Calculated properties

a mean-field microkinetic model on optB88-vdW//rev-vdW-DF2 (worse than guessing on published processes) predicts that thermal ALD of Ru on Ru(10-15) from Ru(dmbd)(CO)3, then O3 (doses: 10 Pa for 2 s then 100 Pa for 10 s, with 5 s purges, dmbd: 2,3-dimethylbutadiene) (remark: this model missed its lab check; every site acts as a step edge in the model; the precursor already loosens a ligand as it lands; the model has no sink for the precursor's carbon, so any that stays limits growth; no sign that the precursor is stable; saturation is unsure, as dense layers rebuild the surface; the window has gaps) has a highest temperature of the ALD window (scanned from 50 to 400 °C) of 400 °C.